Simulation summary

Crystal	Space group	System	Theory	Remark	Result
chd adsorbed on Rh(111) precovered with 6.0 Cl per nm²	-	1.01 nm² cell, chd: 1,3-cyclohexadiene	optB88-vdW//rev-vdW-DF2	the same calculation in rev-vdW-DF2 missed its lab check on clean surfaces	adsorption energy E_ads (negative = bound) -1.22 eV; shift in adsorption energy vs. the clean surface (positive if weaker) 1.09 eV
Pt diffusion in bulk fcc Ir	-	-	GGA-PBEsol	the same calculation in r2SCAN missed its lab check	substitutional Pt energy relative to the most stable Pt site there 0.00 eV; energy difference between the substitutional Pt–vacancy pair on Ir sites and the most stable state of Pt there 1.74 eV
Si at the Σ5 (210)[001] symmetric tilt grain boundary in bcc W	-	1.11 at/nm² of solute	GGA-PBEsol	the same calculation in r2SCAN missed its lab check	solute segregation energy from its most stable site in bulk W to the most favourable segregation site (negative for exothermic segregation) -2.06 eV
H* elimination from adsorbed Ni(iPr-amd)2 to give Ni(CH3CH(CH2)NC(CH3)NCH(CH3)CH3)(iPr-amd)* on Al/Ni-terminated NiAl(110) precovered with 3.0 C2H5/nm²	-	1.64 nm² cell, iPr-amd: N,N'-diisopropylacetamidinate	harmonic transition-state theory on rev-vdW-DF2	this method missed its lab check on clean surfaces' barriers; the surface itself rearranges; any barrier to entering the layer is left out; may be too fast, as any rise to the separated fragments isn't counted	decadic logarithm of the reactive sticking coefficient at 300 °C in the absence of blocking by the layer -10.8
amorphous In-Ga-Zn-O (In:Ga:Zn = 2:3:1)	-	O atom (bonded to 1 In and 2 Ga; 3.08 Å from the defect) at an O vacancy (charge 0; the missing O was bonded to 2 In, 1 Ga and 1 Zn; nearest metals Zn at 1.6 Å, Ga at 1.7 Å, In at 2.4 Å, In at 2.6 Å and In at 3.5 Å)	HSE06 on r²SCAN geometries	such values missed their lab check; a learned potential made the glass	¹⁷O NMR quadrupolar coupling parameter C_Q 5.29 MHz
amorphous ternary oxide containing indium and zinc in a mole ratio of 5 to 1	-	In atom (neighbours O at 2.10, 2.12, 2.16, 2.18 and 2.22 Å; nearest metal In at 3.07 Å; 2.37 Å from the defect) at an O vacancy with one H 3.6 Å away (charge 0; as H on metal; the missing O was bonded to 4 In; the metals nearest to the vacant site are In at 2.0 Å, In at 2.2 Å, In at 2.4 Å, In at 2.5 Å and In at 3.5 Å)	HSE06 on r²SCAN geometries	not checked against measurements; a learned potential made the glass; it may ionize in a larger cell; this method's Ga and In couplings were 30 to 70% too small in two measured radicals; the isotropic part lacks core polarization; this form is never the stable one in HSE06	¹¹⁵In Fermi contact hyperfine coupling 142 MHz; smallest-magnitude principal value of the ¹¹⁵In hyperfine tensor 139 MHz; ¹¹⁵In hyperfine coupling tensor principal component (intermediate in magnitude) 139 MHz; largest-magnitude eigenvalue of the In-115 hyperfine matrix 148 MHz
first transition state in the aqueous cleavage of the Hf-N bond of HfF3-NHHf(OH)3 (a cluster model of the oxidised surface of a nitride of Hf) by H3PO4	-	3 further explicit waters, etchant at 1 mol/L, a path on which the metal first binds the new group; at this point: Hf-O forms	B3LYP-D4/C-PCM	-	Hf–N_LG distance (LG: leaving group) 2.228 angstrom; magnitude of the imaginary wavenumber 72 cm-1; length of the partially formed Hf-O bond 3.134 angstrom; ∠(incoming group···central atom–leaving group) 74 °
α-As2Te3	-	Mn substituting for As, Wyckoff position 4i, 6-fold coordinated by Te, average bond length 2.88 Å	r²SCAN+rVV10 with HSE06 band edges	a charge may not be stable; this method missed its lab check on levels	E_ZPL (hole capture, initial charge -1) 0.40 eV
fcc Cu Σ7(321)[-111] symmetric tilt GB with Ru solute	-	1.05 at/nm² of solute	r²SCAN	this method missed its lab check	solute segregation energy from its most stable site in bulk Cu to the most favourable segregation site (negative for exothermic segregation) -0.15 eV
gaseous HfCl(NH2)3	-	name: triamidochlorohafnium	G0W0@ωB97X-D3(BJ)//ωB97X-D3(BJ)	not checked against measurements	binding energy of occupied level 1, counted from the highest, with levels of like energy grouped 9.7 eV; binding energy of occupied level 2, counted from the highest, with levels of like energy grouped 9.9 eV; binding energy of occupied level 3, counted from the highest, with levels of like energy grouped 11.4 eV; binding energy of occupied level 4, counted from the highest, with levels of like energy grouped 12.2 eV; binding energy of occupied level 5, counted from the highest, with levels of like energy grouped 13.0 eV; binding energy of occupied level 6, counted from the highest, with levels of like energy grouped 13.7 eV
1L CdCl2 on 1L SnSe2 with parallel alignment and AbC-AbC stacking order	-	site order bottom to top, uppercase = anion, coherently strained layers	optB86b-vdW	not checked against measurements	out-of-plane potential difference (top minus bottom, in vacuum) 76.8 mV; interlayer shear mode frequency in the rigid-layer approximation 15.3 cm-1; rigid-layer LBM frequency 28.6 cm-1
amorphous Ga2O3	-	Ga atom (bonded to 4 O at 1.80 to 1.90 Å) (the higher in coupling of 2 such), defect-free, quenched sample 8	HSE06 on r²SCAN geometries	such values missed their lab check; a learned potential made the glass	⁷¹Ga QCC (C_Q) 19.9 MHz
gaseous IrCp(CO)(thf)⁻	-	doublet, in loosely held pieces, anion of: carbonyl(cyclopentadienyl)(tetrahydrofuran)iridium	ωB97X-D3(BJ)	-	net atomic charge of iridium in the Hirshfeld scheme -0.11 e; net Hirshfeld spin population at the Ir site 0.69
2H-phase WSe2 (P63/mmc) with 2.08% C-for-Se substitution (dopant concentration 6.7×10²⁰ cm⁻³)	-	layered crystal in bulk form, neutral dopant superlattice, r2SCAN+rVV10 cell parameters of the undoped host, SOC excluded	r²SCAN on r²SCAN+rVV10 geometries	not checked against measurements; the valence band edge is ill-defined	energy shift upon doping of the lowest component of the split valence band maximum -0.199 eV; spectral weight in the lowest-energy level arising from valence band edge splitting 71 %; Ev(doped) − Ev(undoped) for the second-lowest sublevel of the split edge 0.566 eV; share of the valence-band-edge spectral weight in the second-lowest split level 24 %
a rearranged form of hydroxylated tetragonal SrTiO3(001), SrO-ended, with OH that bridge two Sr and lattice OH, after adsorbing 5.0 HCl per nm²	-	1.21 nm² cell	r²SCAN+rVV10	a rebuilt layer, which a real surface needn't reach	initial mean Bader charge of surface Sr later bonded to 1 added Cl 1.63 e; mean atoms-in-molecules (AIM) Bader charge after the modification for surface Sr having 1 added Cl in its coordination shell 1.62 e; mean Sr–O back-bond length before modification, for back bonds that stay intact, surface Sr bonded to 1 of the added Cl 2.610 angstrom; final mean length of surviving Sr–O back bonds at surface Sr coordinated by 1 added Cl 2.649 angstrom
V	Im-3m, cubic	bound vacancy–boron pair, B in 14-fold V coordination	r²SCAN	run without spin, though r2SCAN would give the crystal moments	net Bader charge of boron -1.43 e; Bader atomic volume of boron 14.2 Å3
rutile (TiO2)	-	Pd substituting for Ti, charge -2, spin 1, about D2h symmetry, nucleus: Ti with 6 O at 1.86 to 2.00 Å, 3.57 Å from the atom with the most spin, mean of 4 alike	HSE	hardly checked against measurements for such a metal; much of the isotropic part may be the PAW potential's error; the orbital term is left out, and may be large	smallest-magnitude principal value of the ⁴⁷Ti hyperfine tensor 0.42 MHz; intermediate-magnitude principal value of the ⁴⁷Ti hyperfine tensor 0.68 MHz; largest-magnitude principal value of the ⁴⁷Ti hyperfine tensor 1.40 MHz; core-polarization contribution to the ⁴⁷Ti isotropic hyperfine coupling 0.73 MHz
AlN	-	Ni substituting for Al, charge -1, spin 1, about Cs symmetry, nucleus: Al with 4 N at 1.84 to 1.91 Å, 3.09 Å from the atom with the most spin, mean of 2 alike	r²SCAN on HSE06 geometries	-	²⁷Al nuclear quadrupole coupling constant (NQCC) -4.38 MHz; spin density integrated over the atom's Voronoi cell 0.004 electrons
hydroxylated rutile SnO2(110) with 4.7 terminal and 4.7 bridging OH groups per nm²	-	reaction O-H* + O-SnMe(NMe2)2* → (O)2SnMe(NMe2)* + HNMe2 (later ligand exchange; following O-H* + SnMe(NMe2)3 → O-SnMe(NMe2)2* + HNMe2; the grafted Sn is bonded to one O and one OH of the surface), A = 1.29 nm² per surface cell	r²SCAN+rVV10	sensitive to the slab's thickness	transition-state interatomic distance of the H–N bond made in the reaction 1.62 angstrom; TS bond length of the O–H bond that is cleaved 1.03 angstrom; TS bond length of the Sn–N bond that is cleaved 2.14 angstrom; lower bound on the imaginary frequency of the transition state 689 cm-1
zinc-blende InP	F-43m	C on P's site next to a vacancy of P, charge +2, Cs symmetry, local vibrational mode: the 3rd highest of 3, mainly a stretch of In-C	r²SCAN	-	proportion of the vibrational mode's kinetic energy localised on the carbon of the defect 0.94; fraction of the mode's kinetic energy on one In atom 2.27 Å from the defect C atom 0.03; angle of the mode eigenvector to a ⟨111⟩ axis at the defect's carbon atom 12 °
3-atom Pd cluster on θ-TaN(0001) with a full layer of NH in the sites of the next N	-	lowest total energy among the structures sampled, no cluster-surface reaction	GGA-PBEsol	the same calculation in r2SCAN+rVV10 missed its lab check; rests on an intact structure that is metastable against reacting with the surface; an idealized termination	single-atom removal energy, referenced to an isolated adatom on the surface 1.49 eV
one Ta atom on free-standing monolayer 1H-MoS2 with one S vacancy in the upper face, at 4% biaxial tension	-	where it lands from above	r²SCAN+rVV10	-	Ta Bader charge 1.13 e; site-projected moment of Ta (Hirshfeld scheme) 0.02 Bohr magnetons; total spin magnetic moment 1 Bohr magnetons; shortest Ta–Mo interatomic distance 2.52 angstrom; shortest Ta–S interatomic distance 2.54 angstrom
tetragonal (P42/nmc) ZrO2 with Er on 6.25% of the cation sites and compensating vacancies on 1.56% of the O sites	-	clamped to the polar phase's (111) plane at -2% biaxial strain, in its own lowest orientation, one quasi-random Zr30Er2O63 cell	HSE06 on r²SCAN+rVV10 geometries	not checked against measurements; 4f levels left out	highest occupied level relative to that of the polar Pca2_1 film, aligned at the anions -0.12 eV; conduction-band offset relative to the polar Pca21 film (anion-aligned) 0.74 eV
monoclinic As2Se3	P21/c	interstitial Mn	r²SCAN+rVV10	this charge state isn't settled	Q_Bader(Mn), q = 0 0.94 e